Computed values

When VFeIrZn (F-43m) is calculated with r2SCAN, the density of electronic states at ε_F is 0.82 per eV per atom.

When NaBa4F10 (C2/m) is calculated with r2SCAN, the saturation magnetization is 0.042 T.

When Cs3NaAu2As2 (cesium sodium gold arsenide) (Pm) is calculated with r2SCAN+rVV10, the formation energy per atom is -0.56 eV/atom.

When La6Sb3As2Te (C2/m) is calculated with r2SCAN+rVV10, the modulus of elasticity in shear is 36.7 GPa, the elastic modulus is 92.1 GPa, the Poisson ratio is 0.26, the crystallographic density D_x is 6.24 g/cm3, the bulk modulus (K) is 62.8 GPa and the Ranganathan–Ostoja-Starzewski anisotropy index is 1.4.

We ran r2SCAN on La3Ga3Si2 (lanthanum gallium silicide) (Cmcm) and found that its bare Drude plasma energy is 2.50 eV, its minimum Drude plasma frequency over polarization directions is 2.39 eV, its lowest plasmon energy is 13.24 eV, its total solar absorptance of an opaque surface is 48 %, its T_vis of a 10 nm film is 29 % and its width of the energy range where the principal components of Re ε differ in sign is 0.00 eV.

We ran r2SCAN+rVV10 on KTlAsSe3 (Pmmn) and found that its mean K Bader volume is 22.0 Å^3, its mean Tl Bader volume is 32.2 Å^3, its mean As Bader volume is 20.0 Å^3 and its mean Se Bader volume is 36.3 Å^3.

When In8Ga2Sn (C2/m) is calculated with r2SCAN, the mean In Bader volume is 25.8 Å^3, the mean Ga Bader volume is 21.5 Å^3 and the mean Sn Bader volume is 29.8 Å^3.

When Sc4CoRh2In intermetallic (R-3m) is calculated with r2SCAN, the net magnetic moment μ is 0.00 Bohr magnetons per atom.

When low-temperature clinopyroxene LiCrSi2O6 is calculated with r2SCAN+U shifted to the HSE06 gap, the static index of refraction (electronic only) is 1.73, the high-frequency dielectric constant is 3.00, the refractive index at a wavelength of 589 nm is 1.75, the birefringence Δn at long wavelengths is 0.008, the birefringence at 589 nm is 0.010 and the reciprocal dispersive power is 54.

We ran r2SCAN on Y4Ti3GeO14 (R-3m) and found that its effective mass of holes in the a–b plane is 1.1 m0 and its hole effective mass along the c axis is 2.1 m0.

We ran r2SCAN on PbZnIn2O6 (lead zinc indium oxide) (R3) and found that its ⟨q_Bader⟩(Pb) is 2.07 e, its ⟨q_Bader⟩(Zn) is 1.37 e, its ⟨q_Bader⟩(In) is 1.96 e and its ⟨q_Bader⟩(O) is -1.23 e.

When In3IBr2 (I4/mmm) is calculated with HSE06, the computed direct gap E_g^dir is 1.26 eV, the computed band gap with SOC is 1.21 eV and the computed E_g^dir (with SOC) is 1.21 eV.

We ran r2SCAN+U+rVV10 shifted to the HSE06 gap on ZrVBr6 (zirconium vanadium bromide) (P-31m) and found that its RI at 589 nm (polarization ⊥ c) is 2.08 and its RI at 589 nm (along c) is 2.58.

When Tl2NpW3O12 (thallium neptunium tungsten oxide) (R-3m) is calculated with r2SCAN+U, the net magnetic moment μ is 0.00 Bohr magnetons per atom.

When Ba3Mg7Al2 intermetallic (R-3m) is calculated with r2SCAN, the Ba 5d partial density of states at the Fermi level per eV per Ba atom is 1.06 and the Al 3p partial density of states at the Fermi level per eV per Al atom is 0.92.

We ran r2SCAN on CaNiGa intermetallic (Pnma) and found that its abs(C_Q) for Ni is 7.36 MHz, its frequency of the uppermost Ni NQR line is 3.68 MHz, its Ga-site V_zz is 4.43 ×10²¹ V/m², its Ga-site field-gradient asymmetry parameter is 0.51, its abs(C_Q) for Ga is 18.3 MHz and its frequency of the uppermost Ga NQR line is 9.54 MHz.

When C16H10Cu3N7S3 (P1) is calculated with r2SCAN+rVV10 shifted to the HSE06 gap, the computed absorption onset relative to the band gap is 0.07 eV, the direct-transition absorption onset at α = 10 × 10⁴ cm⁻¹ is 3.63 eV, the α_dir(589 nm) is 0.00 per μm and the ideal solar conversion efficiency of a 0.5 micron thick PV cell without phonon-assisted absorption is 12.0 %.

We ran HSE06 on ScMnAsO (P4/nmm) and found that its computed energy band gap is 0.96 eV.

When Mg2InOsO6 (magnesium indium osmium oxide) (R3) is calculated with HSE06, the computed energy band gap is 2.53 eV.

When Rh2BiSb (rhodium bismuth antimonide) (P2_1/c) is calculated with r2SCAN, the bulk elastic modulus is 133 GPa.

When La4SnBiTe2 (lanthanum tin bismuth telluride) (P2/m) is calculated with r2SCAN+rVV10, the formation energy per atom is -1.52 eV/atom.

When C13H17BrO3 (P2_1) is calculated with r2SCAN+rVV10, the energy above the hull (EAH) is 189 meV/atom, the E_coh is 4.63 eV/atom and the crystallographic density D_x is 1.59 g/cm3.

When C10H28ClN5O11S (C2) is calculated with r2SCAN+rVV10, the formation energy per atom is -0.58 eV/atom.

We ran r2SCAN+rVV10 on C14H16BrNO4 (P2_1) and found that its N-site V_zz is -4.80 ×10²¹ V/m², its N-site field-gradient asymmetry parameter is 0.80, its abs(C_Q) for N is 2.37 MHz, its frequency of the uppermost N NQR line is 2.26 MHz, its Br-site V_zz is 73.3 ×10²¹ V/m² and its Br-site field-gradient asymmetry parameter is 0.06.